DFT results

With PBEsol, we obtain for zinc blende AlN with C on 4.17% of the anion sites and O on 4.17% of the anion sites (stress-free, Al48C2N44O2 cell) (remark: not checked against measurements) a lattice parameter a of 4.386 Å.
Calculations on (CH3)2NNH2* on C6H6-precovered Mo(110), 1.7 C6H6 nm⁻² (1.75 nm² of surface per periodic cell) with rev-vdW-DF2 yield a net Bader charge of the adsorbate of -0.02 e, an adsorption-induced work function change of -0.54 eV and a highest-frequency harmonic mode of the adsorbate of 3276 cm⁻¹.